protolysis of Ni(acac)2 by HI in the gas phase, giving Ni(acac)I and Hacac, Hacac: acetylacetone (enol), acac: acetylacetonate by ωB97X-D3(BJ) (remark: a ground state's spin is unsure) → internuclear separation of the reacting Ni–O bond in the first reactant 1.93 Å, Mayer bond order in reactant 1 of the Ni–O bond involved in the reaction 1.03, first reactant's Hirshfeld charge on nickel 0.42 e